{"compound": "monoclinic CsNaPaS₃", "space_group": "P2₁/m, #11", "method": "r2SCAN+rVV10", "magnetic moment per atom [Bohr magnetons per atom]": 0.2}
{"compound": "monoclinic FrGdW₂O₈", "space_group": "C2/c, #15", "method": "HSE06", "computed direct band gap [eV]": 4.91, "computed band-gap energy (incl. SOC) [eV]": 4.80}
{"compound": "rhombohedral Mg₄Pt₂AgAu", "space_group": "R3̄m, #166", "method": "r2SCAN", "formation energy from the elements [eV per atom]": -0.7}
{"compound": "orthorhombic Tm₂Ni₂Al", "space_group": "Immm, #71", "method": "r2SCAN", "imaginary dielectric function ε_2 (interband only) at 0.5 eV": 70, "imaginary dielectric function ε_2 (interband only) at 0.75 eV": 45, "imaginary dielectric function ε_2 (interband only) at 1 eV": 33, "imaginary dielectric function ε_2 (interband only) at 1.25 eV": 26, "imaginary dielectric function ε_2 (interband only) at 1.5 eV": 21, "imaginary dielectric function ε_2 (interband only) at 2 eV": 18}